We ran GGA-PBE on W2MoN3 in P-6m2 (uniaxially strained by -3% along [1-100]) and found that its cell volume per atom is 10.1 Å3/atom.